{"formula": "Mn₂Pd₄InSn", "sg": "R3̄m", "xc": "r²SCAN", "density [g/cm^3]": 9.82, "energy relative to the most stable decomposition products [meV per atom]": -4, "E_coh per atom [eV atom⁻¹]": 4.11, "electronic density of states at the Fermi level N(EF) [per eV per atom]": 0.37}